| Formula | Space group | Theory | Result |
|---|---|---|---|
| CrWO4 | C2/m | r2SCAN | mass density 7.95 g/cm^3; energy above the convex hull of competing phases -23 meV/atom; cohesive energy of the solid 6.15 eV/atom |
| TiCd | P4/nmm, no. 129 | PBEsol | mass density 7.32 g/cm^3; energy above the convex hull of competing phases -9 meV/atom; DOS at E_F 0.61 per eV per atom |